Computed values

orthorhombic BaTiO₃(100)/rhombohedral La₄Ti₃O₁₂(101̄4) by r2SCAN+rVV10 → work of separation W_sep 1.62 J/m2, shortest interfacial contact distance 1.79 angstrom